First-principles data

Mg6Pd5HfBr36 in C2, #5 by DFT-HSE06 -> calculated band gap in the presence of spin-orbit coupling 1.88 eV
L12 TaCo3 by DFT-r2SCAN -> total magnetic moment per atom 0.46 μB per atom